{"compound": "V3Cr6Mo3Ge4", "space_group": "P1", "method": "MACE-MPA-0 (machine-learned potential)", "formation energy referenced to the R32 phases of Cr3Mo3Ge2 and V3Cr3Ge2 [meV/atom]": -2.585}
{"compound": "V5Cr6MoGe4 (vanadium chromium molybdenum germanide)", "space_group": "No. 5", "method": "MACE-MPA-0 (machine-learned potential)", "formation energy referenced to the R32 phases of Cr3Mo3Ge2 and V3Cr3Ge2 [meV/atom]": -2.398}